When v_Ti (q = 0) in titanium(IV) telluride (TiTe2) in R-3m (36-atom cell, Ti-rich) is calculated with LDA (remark: doubtful: it includes the strain energy of another functional's geometry), the formation energy E_f is 3.79 eV.
We ran HSE06 on v_As (q = 0) (site 2 of 6) in InGa3Al2As6 in Pm (48-atom cell) and found that its calculated maximum bandgap in the neighbourhood of the Fermi energy is 0.915 eV and its calculated HOMO-LUMO energy gap ΔE_HL is 0.000 eV.
We ran mTASK on a (0001) thin film of Co3Pd (about 8 Å thick, with W for the outermost Pd) and found that its net magnetic moment μ is 1.28 Bohr magnetons per atom.
When Al substituting for Mn in Ca3Mn2O7 in Cmc21 (25% Al) is calculated with r2SCAN (remark: not the ground state), the total spin magnetic moment of the cell is 8 Bohr magnetons and the maximum atom-resolved spin moment is 2.564 Bohr magnetons.
When Sr2Ti2AsSbOF2 in I4mm is calculated with r2SCAN, the cell volume per atom is 18.6 Å^3/atom.
We ran PBEsol on the (010) surface of ScBiS2 in C2/c (5.5 Å film) and found that its surface energy σ is 0.64 J m-2.
When S substituting for P (site 4 of 8) in TlP5 in Pmc21 (1 in 20) is calculated with r2SCAN, the energy of substitution is 0.36 eV.
When the (100) surface plane of InGa2Al2P5 in I-4m2 (3.9 Å film) is calculated with r²SCAN+D3(BJ), the electron affinity is 3.69 eV.
When Sr3ScIn12 in P4/mmm is calculated with PBEsol, the D(E) averaged from about 0.4 eV below to about 0.4 eV above E_F is 0.512 states/eV per atom.
When the (010) surface plane of MgZn3SSe3 in Cm (6.0 Å film) is calculated with HSE06, the calculated E_gap is 3.44 eV.
When the (101) surface plane of MgHf4Zn in P4/mmm (12.2 Å film) is calculated with r²SCAN+rVV10, the D(E) averaged from about 0.2 eV below to about 0.2 eV above E_F is 0.757 states/eV per atom.
When Ti5Rh4Pt in P4/mmm is calculated with r²SCAN+D3(BJ), the D(E) averaged from about 0.2 eV below to about 0.2 eV above E_F is 1.072 states/eV per atom.